third transition state in the aqueous cleavage of the Ge-O bond of Ge(OH)2F-OSiH3 (a cluster model of SiGe's oxide) by water, 3 further explicit waters, in pure water, associative path; at this point: H transfer
functional: B3LYP-D4/C-PCM
d(Ge–O) for the bond to the leaving group: 1.945 Å
magnitude of the unstable-mode frequency: 514 cm⁻¹

second transition state in the aqueous cleavage of the Ge-O bond of Ge(OH)3-OGeH3 (a cluster model of GeO2) by acid hydrolysis with H3O⁺, 3 further explicit waters, etchant at 1 mol/L, associative path; at this point: Ge-O breaks and 2 H transfers
functional: B3LYP-D4/C-PCM
d(Ge–O) for the bond to the leaving group: 2.104 Å
magnitude of the unstable-mode frequency: 512 cm⁻¹

second transition state of Ge-O bond rupture in the wet etching of GeO2 by aqueous OH⁻ (cluster model Ge(OH)2F-OGe(OH)3), 3 further explicit waters, etchant at 1 mol/L, associative path; at this point: Ge-O breaks
functional: B3LYP-D4/C-PCM
d(Ge–O) for the bond to the leaving group: 2.763 Å
magnitude of the unstable-mode frequency: 90 cm⁻¹

fourth transition state in the aqueous cleavage of the Ge-O bond of GeCl3-OGeH3 (a cluster model of GeO2) by HF with H3O⁺, 3 further explicit waters, etchant at 1 mol/L, its parts already together, associative path; at this point: Ge-O breaks and H transfer
functional: B3LYP-D4/C-PCM
d(Ge–O) for the bond to the leaving group: 2.904 Å
magnitude of the unstable-mode frequency: 298 cm⁻¹

the first intermediate in the aqueous cleavage of the Ge-O bond of Ge(OH)3-OGe(OH)3 (a cluster model of GeO2) by HBr, 3 further explicit waters, etchant at 1 mol/L, its parts already together, associative path; at this point: adduct
functional: B3LYP-D4/C-PCM
d(Ge–O) for the bond to the leaving group: 1.834 Å
Ge-Br bond length (entering group): 2.740 Å
entering group–reaction centre–leaving group bond angle: 179 °

gaseous Ge(OEt)3⁺, singlet, cation of: triethoxogermanium
functional: ωB97X-D3(BJ)
central atom–ligand distance d(Ge–O): 1.695 Å
angle O-Ge-O: 120 °

third intermediate in the aqueous cleavage of the Ge-O bond of Ge(OGeH3)(OH)2-OGeH3 (a cluster model of GeO2) by water, 3 further explicit waters, in pure water, associative path; at this point: adduct
functional: B3LYP-D4/C-PCM
d(Ge–O) for the bond to the leaving group: 2.048 Å

the first intermediate in the aqueous cleavage of the Ge-O bond of Ge(OH)2F-OSiH3 (a cluster model of SiGe's oxide) by HCl, 3 further explicit waters, etchant at 1 mol/L, its parts already together, associative path; at this point: adduct
functional: B3LYP-D4/C-PCM
d(Ge–O) for the bond to the leaving group: 1.777 Å
Ge-Cl bond length (entering group): 2.378 Å
entering group–reaction centre–leaving group bond angle: 93 °

fourth transition state in the aqueous cleavage of the Ge-O bond of Ge(OH)F2-OGe(OH)3 (a cluster model of GeO2) by H2O2 (keeping its O-O bond), 3 further explicit waters, etchant at 1 mol/L, associative path; at this point: H transfer
functional: B3LYP-D4/C-PCM
d(Ge–O) for the bond to the leaving group: 1.952 Å
magnitude of the unstable-mode frequency: 482 cm⁻¹

second transition state of Ge-O bond breaking during aqueous etching of GeO2 with HF (modeled by the Ge(OH)3-OGe(OH)3 cluster), 3 further explicit waters, etchant at 1 mol/L, associative path; at this point: H transfer
functional: B3LYP-D4/C-PCM
d(Ge–O) for the bond to the leaving group: 1.953 Å
magnitude of the unstable-mode frequency: 556 cm⁻¹

first intermediate of Ge–O bond scission in Ge(OH)3-OGeH3 (GeO2 cluster model) by aqueous HF2⁻, 3 further explicit waters, etchant at 1 mol/L, associative path; at this point: adduct
functional: B3LYP-D4/C-PCM
d(Ge–O) for the bond to the leaving group: 1.874 Å
Ge-F bond length (entering group): 1.917 Å
entering group–reaction centre–leaving group bond angle: 180 °

second intermediate in the aqueous cleavage of the Ge-O bond of Ge(OH)2F-OSiH3 (a cluster model of SiGe's oxide) by H3PO4, 3 further explicit waters, etchant at 1 mol/L, associative path; at this point: adduct
functional: B3LYP-D4/C-PCM
d(Ge–O) for the bond to the leaving group: 1.981 Å

gaseous GeOF2⁺, doublet, cation of: difluorooxogermanium
functional: ωB97X-D3(BJ)
Ge–O distance: 1.733 Å
central atom–ligand distance d(Ge–F): 1.656 Å
angle F-Ge-F: 119 °
narrowest F–Ge–O angle: 120 °
maximum bond angle θ(F-Ge-O): 121 °

gaseous Ge(OH)3
functional: PBE0-D3(BJ)
Ge-L bond length (L bound through O): 1.774 Å
q_IAO of the central Ge: 1.23 e
QTAIM charge on the central Ge: 1.81 e

Ge(OH)3-OGeH3 (GeO2 cluster model) + F⁻ at TS1 of aqueous Ge-O bond cleavage, 3 further explicit waters, etchant at 1 mol/L, associative path; at this point: Ge-F forms
functional: B3LYP-D4/C-PCM
d(Ge–O) for the bond to the leaving group: 1.777 Å
magnitude of the unstable-mode frequency: 109 cm⁻¹
Ge-F distance (forming bond): 2.478 Å
angle θ between the incipient bond and the bond to the leaving group (LG): 80 °

second transition state in the aqueous cleavage of the Ge-O bond of GeH(GeH3)2-OH (a cluster model of germanium) by H2O2 (keeping its O-O bond), 3 further explicit waters, etchant at 1 mol/L, associative path; at this point: Ge-O breaks and 2 H transfers
functional: B3LYP-D4/C-PCM
d(Ge–O) for the bond to the leaving group: 2.019 Å
magnitude of the unstable-mode frequency: 139 cm⁻¹

first transition state in the aqueous cleavage of the Ge-O bond of Ge(GeH3)3-OH (a cluster model of germanium) by HF with H3O⁺, 3 further explicit waters, etchant at 1 mol/L, its parts already together, associative path; at this point: Ge-F forms and H transfer
functional: B3LYP-D4/C-PCM
d(Ge–O) for the bond to the leaving group: 2.087 Å
magnitude of the unstable-mode frequency: 104 cm⁻¹
Ge-F distance (forming bond): 2.378 Å
angle θ between the incipient bond and the bond to the leaving group (LG): 176 °

Int2 (Ge(OH)3-OGe(OH)3 + NH3, Ge–O cleavage, GeO2 cluster model, aq.), 3 further explicit waters, etchant at 1 mol/L, associative path; at this point: adduct
functional: B3LYP-D4/C-PCM
d(Ge–O) for the bond to the leaving group: 1.858 Å
Ge-N bond length (entering group): 2.052 Å
entering group–reaction centre–leaving group bond angle: 85 °

intermediate in the aqueous cleavage of the Ge-O bond of Ge(OH)3-OSi(OH)3 (a cluster model of SiGe's oxide) by OH⁻, 3 further explicit waters, etchant at 1 mol/L, associative path; at this point: adduct
functional: B3LYP-D4/C-PCM
d(Ge–O) for the bond to the leaving group: 1.905 Å

second intermediate in the aqueous cleavage of the Ge-O bond of Ge(OH)3-OGeH3 (a cluster model of GeO2) by F⁻, 3 further explicit waters, etchant at 1 mol/L, associative path; at this point: adduct
functional: B3LYP-D4/C-PCM
d(Ge–O) for the bond to the leaving group: 2.147 Å
Ge-F bond length (entering group): 1.857 Å
entering group–reaction centre–leaving group bond angle: 169 °

second intermediate in the aqueous cleavage of the Ge-O bond of Ge(OH)2F-OSiH3 (a cluster model of SiGe's oxide) by water, 3 further explicit waters, in pure water, associative path; at this point: adduct
functional: B3LYP-D4/C-PCM
d(Ge–O) for the bond to the leaving group: 1.884 Å

second transition state for Ge–O bond cleavage by aqueous F⁻ in the GeO2 cluster model Ge(OH)2F-OGe(OH)3, 3 further explicit waters, etchant at 1 mol/L, associative path; at this point: Ge-O forms
functional: B3LYP-D4/C-PCM
d(Ge–O) for the bond to the leaving group: 1.837 Å
magnitude of the unstable-mode frequency: 76 cm⁻¹
Ge-O distance (forming bond): 3.034 Å
angle θ between the incipient bond and the bond to the leaving group (LG): 87 °

fourth transition state in the aqueous cleavage of the Ge-O bond of Ge(OH)2F-OGe(OH)3 (a cluster model of GeO2) by HF, 3 further explicit waters, etchant at 1 mol/L, associative path; at this point: H transfer
functional: B3LYP-D4/C-PCM
d(Ge–O) for the bond to the leaving group: 1.833 Å
magnitude of the unstable-mode frequency: 536 cm⁻¹

the fourth transition state in the aqueous cleavage of the Ge-O bond of Ge(OH)2F-OSiH3 (a cluster model of SiGe's oxide) by HF with H3O⁺, 3 further explicit waters, etchant at 1 mol/L, its parts already together, associative path; at this point: 2 H transfers
functional: B3LYP-D4/C-PCM
d(Ge–O) for the bond to the leaving group: 1.903 Å
magnitude of the unstable-mode frequency: 533 cm⁻¹

first transition state in the aqueous cleavage of the Ge-O bond of Ge(OH)3-OGe(OH)3 (a cluster model of GeO2) by NH2OH (by its O), 3 further explicit waters, etchant at 1 mol/L, associative path; at this point: Ge-O forms
functional: B3LYP-D4/C-PCM
d(Ge–O) for the bond to the leaving group: 1.762 Å
magnitude of the unstable-mode frequency: 114 cm⁻¹
Ge-O distance (forming bond): 2.814 Å
angle θ between the incipient bond and the bond to the leaving group (LG): 82 °

third saddle point along the reaction coordinate for Ge–O cleavage by OH⁻ in water (GeO2 modeled as a GeCl(OH)2-OGeH3 cluster), 3 further explicit waters, etchant at 1 mol/L, associative path; at this point: Ge-O breaks
functional: B3LYP-D4/C-PCM
d(Ge–O) for the bond to the leaving group: 2.358 Å
magnitude of the unstable-mode frequency: 95 cm⁻¹

third intermediate in the aqueous cleavage of the Ge-O bond of GeF3-OGe(OH)3 (a cluster model of GeO2) by F⁻, 3 further explicit waters, etchant at 1 mol/L, associative path; at this point: adduct
functional: B3LYP-D4/C-PCM
d(Ge–O) for the bond to the leaving group: 2.042 Å

Int2 (GeCl(OH)2-OGeH3 + HF, Ge–O cleavage, GeO2 cluster model, aq.), 3 further explicit waters, etchant at 1 mol/L, associative path; at this point: adduct
functional: B3LYP-D4/C-PCM
d(Ge–O) for the bond to the leaving group: 1.950 Å
Ge-F bond length (entering group): 1.846 Å
entering group–reaction centre–leaving group bond angle: 177 °

the fifth transition state in the aqueous cleavage of the Ge-O bond of GeCl3-OGeH3 (a cluster model of GeO2) by H2O2 (keeping its O-O bond), 3 further explicit waters, etchant at 1 mol/L, associative path; at this point: H transfer
functional: B3LYP-D4/C-PCM
d(Ge–O) for the bond to the leaving group: 2.012 Å
magnitude of the unstable-mode frequency: 395 cm⁻¹

INT2 for Ge–O bond cleavage in GeH2(SiH3)-OH (SiGe cluster model) by aqueous HF2⁻, 3 further explicit waters, etchant at 1 mol/L, associative path; at this point: adduct
functional: B3LYP-D4/C-PCM
d(Ge–O) for the bond to the leaving group: 2.375 Å
Ge-F bond length (entering group): 1.890 Å
entering group–reaction centre–leaving group bond angle: 175 °

second transition state for Ge–O bond cleavage in the GeO2 cluster model GeCl(OH)2-OGeH3 by HF and H3O⁺ in aqueous solution, 3 further explicit waters, etchant at 1 mol/L, its parts already together, associative path; at this point: H transfer
functional: B3LYP-D4/C-PCM
d(Ge–O) for the bond to the leaving group: 1.824 Å
magnitude of the unstable-mode frequency: 480 cm⁻¹

first transition state in the aqueous cleavage of the Ge-O bond of Ge(OH)2F-OSiH3 (a cluster model of SiGe's oxide) by water, 3 further explicit waters, in pure water, associative path; at this point: Ge-O forms
functional: B3LYP-D4/C-PCM
d(Ge–O) for the bond to the leaving group: 1.750 Å
magnitude of the unstable-mode frequency: 44 cm⁻¹
Ge-O distance (forming bond): 3.222 Å
angle θ between the incipient bond and the bond to the leaving group (LG): 75 °